| compound | space group | functional | result |
|---|---|---|---|
| chalcopyrite AgInSe2 | I-42d | optPBE-vdW | lowest ω_opt(Γ) (< 0 if imaginary) 21.81 1/cm |
| LaRu₂GeP | I4mm, No. 107 | HSE06 hybrid DFT | formation energy from the elements -1.1 eV per atom |